DD-PBE0 on HSE06 geometries gives the H_i-La_Zr associate in ordered Hf0.5Zr0.5O2 [Pc] (polar orthorhombic phase, Hf and Zr in alternate (001) planes, charge -1, spin 1/2, about C1 symmetry, nucleus: La with 8 O at 2.21 to 2.93 Å and 1 H at 2.94 Å, part of the defect, 4.03 Å from the atom with the most spin) (remark: this charge is never the stable one) a site spin magnetisation (Voronoi-cell integration) of 0.002 electrons. DFT-r2SCAN gives an O atom (bonded to 2 In, 1 Ga and 1 Zn at 1.87 to 2.36 Å) in amorphous multicomponent oxide with In, Ga and Zn cations in a mole ratio of 2:1:3 (quenched sample no. 4, free of defects) (remark: such values missed their lab check; a learned potential made the glass) a NQCC C_Q for ¹⁷O of 3.06 MHz and a quadrupolar asymmetry parameter ηQ of 0.71.